Formula  Symmetry  Theory  Reflectance at 450 nm [%]  Reflectance at 550 nm [%]  Reflectance at 633 nm [%]  Reflectance at 650 nm [%]
Ti4ZnSi7 (titanium zinc silicide)  I-4m2  r2SCAN  49  51  52  52
intermetallic CaAu4In5  C2/m  r2SCAN  74  76  75  75
Ca6Si2Sb  Immm  r2SCAN  48  37  38  39
intermetallic Ti3Ta2Nb2  C2/m  r2SCAN  48  46  54  57
AuSnIrS3 (gold tin iridium sulfide)  Cmcm  r2SCAN  42  40  39  38
ScGaSi (scandium gallium silicide)  Cmcm  r2SCAN  54  58  55  55
Ca4Au3Sn  R-3m  r2SCAN  42  68  74  75
SrMgAg4  F-43m  r2SCAN  51  74  77  77
Mg4Rh7As6 (magnesium rhodium arsenide)  Im-3m  r2SCAN  52  48  59  59
Ti3C2P  P63/mmc  r2SCAN  50  50  55  54
Ta2VB6 (tantalum vanadium boride)  P6/mmm  r2SCAN  55  66  72  73
CaBe2Ge2-type Ni2ThP2  -  r2SCAN  44  50  50  50